DFT results

Hg on Sn's site in rutile SnO2 in P42/mnm (charge -1, spin 1/2, about C2h symmetry, nucleus: Sn with 6 O at 1.97 to 2.08 Å, 3.22 Å from the atom with the most spin, mean of 2 alike) was studied in HSE06 (remark: the isotropic part lacks core polarization), where its isotropic ¹¹⁹Sn hyperfine coupling a equals 71.3 MHz and its axial ¹¹⁹Sn hyperfine coupling b (A∥ = a + 2b) equals -0.63 MHz.